DFT results

| compound | symmetry | theory | result |
|---|---|---|---|
| Ba2Pd4PtBi3 | P-4m2, no. 115 | r2SCAN+rVV10 | field gradient Vzz (Ba) 1.50 ×10²¹ V/m²; field gradient's asymmetry (Ba) 0.83; quadrupole coupling size (Ba) 8.56 MHz; highest NQR line (Ba) 4.75 MHz |
| Li3Gd(BO3)2 | P2_1/c, no. 14 | r2SCAN | field gradient Vzz (Gd) -12.6 ×10²¹ V/m²; field gradient's asymmetry (Gd) 0.65; quadrupole coupling size (Gd) 386 MHz; highest NQR line (Gd) 206 MHz |